Simulation summary

We ran HSE06 on Irᵢ in GaN (gallium nitride) (charge 0, spin 1/2, about Cs symmetry, nucleus: Ir with 3 N at 1.99 to 2.44 Å and 5 Ga at 2.21 to 2.58 Å, part of the defect and with the most spin) and found that its spin-up minus spin-down electron count in the atom's Voronoi cell is 0.515 electrons, its s-projected spin magnetization within the atom's PAW sphere is 0.035 electrons, its integrated p spin density inside the atomic PAW sphere is 0.007 electrons and its d-projected spin magnetization within the atom's PAW sphere is 0.500 electrons.
We ran B3LYP-D4/C-PCM on Int-1 of the acidic (H₃O⁺) hydrolysis of Ge–O in the GeO₂ model cluster Ge(OH)₃–OGe(OH)₃ (aqueous) (2 further explicit waters, etchant at 1 mol/L, associative path; at this point: adduct) and found that its Ge(central)–O(leaving) bond length is 1.787 Å.
We ran PBE0-D3(BJ)/SMD//B3LYP-D4 on Ga–O bond scission in GaCl₂(H₂O)-OGa(OH)₂(H₂O), a molecular model of Ga₂O₃, via acidic hydrolysis with H₃O⁺ in water (3 further explicit waters, etchant at 1 mol/L, hydrolysis) (remark: this method missed its lab check; the metal has fewer neighbors than in many solids, so may react far more easily than its film; the metal may hold too few waters; ωB97M-V's barriers on metals are below measured ones; forms with a further bridge, which can be much lower, were left out) and found that its activation free energy at 25 °C (largest rise from the reactants or any earlier minimum) is 27.3 kJ mol⁻¹ and its log₁₀(k_TST/s⁻¹) per bond (25 °C, [etchant] = 1 M) is 8.0.
When one N2 molecule in a-Y₂O₃ (at one cell's bottleneck, in a ring of 4 Y and 4 O atoms, centred 1.33 Å from the nearest atom of the undisturbed glass, closest contact N to O 2.00 Å) is calculated with r²SCAN+rVV10 (remark: a learned potential made the glass; bonds of the glass change; the gas is partly an ion, which semilocal DFT favours; a lower path may be missing), the diffusion jump length λ is 3.0 Å, the maximum net displacement of a glass atom in the jump over the barrier is 2.1 Å, the Em of that single hop from its higher-energy site (coarser settings) is 1.05 eV and the ETS − E(deeper site) for that single hop at coarser settings is 1.16 eV.
We ran ωB97M-V/SMD//B3LYP-D4 on the third intermediate in the aqueous oxidation of the Ge-Si bond of Ge(OH)3-SiH3 (a cluster model of SiGe) by H2O2 with F⁻ (3 further explicit waters, etchant at 1 mol/L, its parts already together, multistep oxidation; at this point: with the bond broken and nothing in its place) and found that its IAO-derived charge of the germanium center is 0.85 e and its intrinsic atomic orbital (IAO) charge of the departing silicon is 1.07 e.
When In interstitial near the amorphous HfO₂/amorphous In₃GaZn₂O₈ interface (1.0 Å into the amorphous HfO2 from interface 1, bonded to 4 O at charge +3, bonded to 1 In + 3 O at charge +1, Fermi level at the VBM of amorphous In3GaZn2O8, against tetragonal In) is calculated with HISS (remark: one site in one model; includes a wider rearrangement of the stack; not converged with the cell's size; a hybrid's energy for a metal is a doubtful reference; not checked against measurements), the formation energy for a defect charge of +3 is -7.27 eV and the formation energy for a defect charge of +2 is -4.53 eV.
We ran ωB97M-V//ωB97X-D3(BJ) on the gas-phase protolysis GeCl4 + HBr → GeBrCl3 + HCl and found that its molar reaction enthalpy ΔrH at T = 298 K is -6.0 kJ mol⁻¹, its Gibbs free energy of reaction at 100 °C and 1 bar is -9.8 kJ mol⁻¹, its Gibbs free energy of reaction at 200 °C and 1 bar is -10.7 kJ mol⁻¹, its Gibbs free energy of reaction at 300 °C and 1 bar is -11.6 kJ mol⁻¹ and its Gibbs free energy of reaction at 400 °C and 1 bar is -12.4 kJ mol⁻¹.
We ran HSE06-D3(BJ) on the band of the bend of NH bonded to Ru and Si (mixed with the bend of CH bonded to two C and Ru; the higher in wavenumber of 2 such; one mode per cell) at the reacting site after the step N-H* + RuCp2 → N-Ru(C5H5)* + CpH on β-Si₃N₄(0001) with NH₂ and NH coverages of 6.0 and 6.0 nm⁻² (1.5 nm² cell) (remark: not checked against measurements; the product may have lower forms) and found that its IIR per cell (E ⊥ surface) is 50 km/mol.
When a ferroelectric o-phase (Pca21) Hf₀.₅Zr₀.₅O₂ (001) layer between two grounded Ta-terminated TaN (111) contacts (8 cation planes thick, ordered alloy, rock-salt TaN strained to fit the film, abrupt single-domain model, polarization counted from cubic fluorite, with 1 O removed for each outermost cation at its top interface) is calculated with PBEsol on r²SCAN+rVV10 geometries (remark: not checked against measurements; an electrode reconstructed; such voltages were far off in lab checks, mostly with the wrong sign), the built-in potential difference at zero D field (electron SBH, top minus bottom) is -0.32 V.
We ran r²SCAN on r²SCAN+rVV10 geometries on a surface Hf atom (bonded to 4 O and 2 F, and to N of the adsorbate; 0.9 Å below the adsorbate-free surface's top heavy atom) beside intact adsorbed SiMe2(NMe2)2 on fluorinated (001)-oriented m-HfO₂ slab with 7.6 bridge-bonded F atoms per nm² (coverage 0.95 per nm²) (remark: one of several forms of this termination; the surface is metastable, as it has a lower form) and found that its ground-state Bader charge of Hf is 2.66 e and its Bader atomic charge q(Hf) in the core-hole final state, hole charge counted is 2.79 e.
We ran PBEsol on a single W adatom on 1.5% biaxially tensile-strained Cu(111) (remark: not checked against measurements) and found that its Ea for hopping along the fast-diffusion direction is 0.010 eV.
When the band of the antisymmetric deformation of CH3 bonded to N (8 modes per cell) at the reacting site after the step Si-H* + HfCp(NMe2)3 → Si-Hf(C5H5)(NMe2)2* + HNMe2 on Si(100)-(2×1), with one H on each dimer atom (1.2 nm² cell) is calculated with PBEsol (remark: not checked against measurements; the product may have lower forms), the IIR per cell (E ⊥ surface) is 10 km/mol.
When Zn_Sn in tetragonal rutile tin dioxide (charge +2, spin 2, about C2v symmetry, nucleus: Sn with 6 O at 2.06 to 2.10 Å, 4.24 Å from the atom with the most spin, mean of 4 alike) is calculated with r²SCAN on HSE06 geometries (remark: a lower, rearranged state exists), the spin-up minus spin-down electron count in the atom's Voronoi cell is -0.001 electrons.
We ran ωB97X-D3(BJ) on the gas-phase ligand exchange PtF6 + In(CH3)3 → Pt(CH3)F5 + In(CH3)2F and found that its In-F distance (new bond, second product) is 1.98 Å, its In–F Mayer bond order in the second product (new bond) is 0.78 and its net charge on In in the second product from Hirshfeld population analysis is 0.68 e.
We ran HSE06 on C on O's site with added H near the interface of amorphous SiO₂ on amorphous InGaZnO₄ (model 2) (3.4 Å into the amorphous InGaZnO4 from interface 2) (remark: one site in one model; includes a wider rearrangement of the stack; an unsure charge correction; its depth differs with its charge; the passivant doesn't stay bonded at the defect; not checked against measurements) and found that its H binding energy with EF at the valence band edge of a-InGaZnO₄ (free-atom reference, positive = bound) is 5.30 eV and its Eb(H) at EF = midgap of a-InGaZnO₄ (vs. free H atom, Eb > 0 means bound) is 3.99 eV.
We ran r2SCAN on Zn_Ti in rutile (titanium dioxide) and found that its shortest Zn–O separation, defect charge 0 is 1.97 Å and its Δr(Zn) from the lattice site, q = 0 is 0.19 Å.
We ran RPBE//rev-vdW-DF2 on SiH₃SiHSiH₃ adsorption on NiSi(111) terminated by both Ni and Si, bearing 1.9 preadsorbed ethylcyclopentadienyl ligands per nm² (1.54 nm² cell) (remark: the same calculation in rev-vdW-DF2 missed its lab check on clean surfaces; the clean surface's cell may differ in width) and found that its ΔE_ads relative to the clean surface (positive = weaker adsorption) is 0.16 eV.
We ran PBEsol on r²SCAN geometries on vacancy-mediated migration of Ca in tetragonal Ru-Al compound Ru₂Al₃ (space group I4/mmm) (on Al's site, paired with a vacancy of Al, rich limits set by the pure elements or spontaneous vacancies, ignoring other compounds) (remark: the same calculation in r2SCAN missed its lab check; an upper bound; diffusion in real samples may be far faster) and found that its diffusion activation energy at the equilibrium vacancy concentration under Ru-rich conditions is 2.98 eV and its diffusion activation energy at the equilibrium vacancy concentration under Al-rich conditions is 4.09 eV.
We ran r²SCAN on r²SCAN+rVV10 geometries on a P atom (bonded to 4 Ta of the surface) of reacted PH3 (split into P (on Ta) and 3 × H (on Ta)) on clean Ta(110) (coverage 0.81 per nm²) (remark: other products may be lower) and found that its ground-state Bader charge of P is -1.05 e, its Bader atomic charge q(P) in the core-hole final state, hole charge counted is -1.05 e and its change in adsorbate Bader electron population from the ground state to the core-hole state (overestimates electron transfer) is 1.00.
We ran PBEsol ΔSCF on r²SCAN+rVV10 geometries on a surface Zn atom (bonded to 4 O; 1.3 Å below the adsorbate-free surface's top heavy atom; one of 2 alike) beside intact adsorbed H2O2 on hydroxylated w-ZnO(0001) with a bridging OH coverage of 5.6 nm⁻² (coverage 0.92 per nm²) (remark: the slab has an unscreened polarization field; the slab's own field lowers the top's lines by roughly 0.2 eV against the substrate's; its calibration, in a metal, may not carry over; at best metastable, as a reacted form is lower; a bond of the surface opens) and found that its Zn 2p3/2 binding energy (referenced to the vacuum level of the adsorbate-free surface, calibrated to one measured line) is 1024.63 eV.
We ran PW6B95-D3(BJ)//ωB97X-D3(BJ) on the gas-phase reaction SiF₂(NH₂)₂ + NH₃ → SiF(NH₂)₃ + HF and found that its molar reaction enthalpy ΔrH at T = 298 K is 92.0 kJ mol⁻¹.
When a S_O-Oᵢ pair in α-quartz silica (space group P3₂21) (charge -1, spin 1/2, about C1 symmetry) is calculated with HSE06 (remark: this charge is never the stable one), the spin population summed over all O atoms is 0.27 electrons, the spin population summed over all S atoms is 0.74 electrons and the spin population summed over all Si atoms is -0.01 electrons.
When the reaction Al(CH3)2Cl* → Al(CH3)Cl* + CH3* on Al/Sc-terminated Al3Sc(111) precovered with 2.5 (MeCp) per nm² (2.03 nm² cell) is calculated with harmonic transition-state theory on r²SCAN+rVV10//rev-vdW-DF2 (remark: the same calculation in rev-vdW-DF2 missed its lab check on clean surfaces' barriers; the surface itself rearranges; the layer rearranges into a higher form than its reference, and a lower one may exist; may include a further rebuilding of the surface; any barrier to entering the layer is left out; may be too fast, as any rise to the separated fragments isn't counted), the log10(reaction probability per collision from the gas) at 300 °C, site blocking by the layer ignored is -2.7.
We ran r²SCAN-D4//ωB97X-D3(BJ) on the gas-phase protolysis WO(CH3O)Cl3 + CH3OH → WO(CH3O)2Cl2 + HCl (remark: the same calculation in ωB97M-V missed its lab check on activation energies) and found that its enthalpy barrier at 298 K with respect to the free reactants on the singlet potential energy surface is -21.2 kJ mol⁻¹.